DFT results

amorphous Si3N4 with surface densities of 4.3 NH2 and 4.3 NH per nm², tricarbonyl(trimethylenemethane)ruthenium adsorbed on a full inhibitor layer of trichloro(propyl)silane (bound by Si(nPr)Cl3 + H* → SiC3H7Cl2* + HCl; 2.6 per nm²), less one molecule per cell,, supercell area 1.16 nm², p_gas = 10 Pa by transition-state theory on r2SCAN+rVV10 (remark: not checked against measurements; one patch of a glass that a learned potential made; the slab has a lower form; with estimated vibrations) -> log10 of the equilibrium site occupancy (fraction of sites) by the intact molecule at 250 °C, neglecting reactions -9.5
bare Ru(0001) slab, pentakis(dimethylamido)tantalum adsorbed, supercell area 1.01 nm², p_gas = 10 Pa by transition-state theory on r2SCAN+rVV10 -> log10 of the equilibrium site occupancy (fraction of sites) by the intact molecule at 250 °C, neglecting reactions 0.0
model SiOCH: methylated a-SiO2, 2.8 Si-CH3 nm⁻², 1.4 OH nm⁻², SiHCl3 adsorbed, supercell area 1.45 nm², p_gas = 10 Pa by transition-state theory on rev-vdW-DF2//r2SCAN+rVV10 (remark: not checked against measurements; one patch of a glass that a learned potential made; the slab may have a lower form) -> log10 of the equilibrium site occupancy (fraction of sites) by the intact molecule at 250 °C, neglecting reactions -8.3
bare W(110) slab, bis(cyclopentadienyl)dihydridomolybdenum adsorbed on a full inhibitor layer of butanethiol (bound by BuSH → C4H9* + S* + ½ H2; 2.7 per nm²), less one molecule per cell,, supercell area 1.48 nm², p_gas = 10 Pa by transition-state theory on optB88-vdW//r2SCAN+rVV10 (remark: not checked against measurements; with estimated vibrations) -> log10 of the equilibrium site occupancy (fraction of sites) by the intact molecule at 250 °C, neglecting reactions 0.0
a-Al2O3 with an OH site density of 7.2 sites/nm², Mo(CO)6 adsorbed on a full inhibitor layer of benzotriazole (bound by benzotriazole + OH* → C6H4N3* + H2O; 3.6 per nm²), supercell area 1.11 nm², p_gas = 10 Pa by transition-state theory on rev-vdW-DF2//r2SCAN+rVV10 (remark: not checked against measurements; one patch of a glass that a learned potential made; the slab has a lower form; with estimated vibrations) -> log10 of the equilibrium site occupancy (fraction of sites) by the intact molecule at 250 °C, neglecting reactions -8.7
bare Mo(110) slab, bis(tert-butylimido)bis(dimethylamido)molybdenum adsorbed on a full inhibitor layer of ethanol (bound by EtOH → C2H5O* + ½ H2; 5.9 per nm²), supercell area 1.54 nm², p_gas = 10 Pa by transition-state theory on optB88-vdW//r2SCAN+rVV10 (remark: not checked against measurements; with estimated vibrations) -> log10 of the equilibrium site occupancy (fraction of sites) by the intact molecule at 250 °C, neglecting reactions -7.2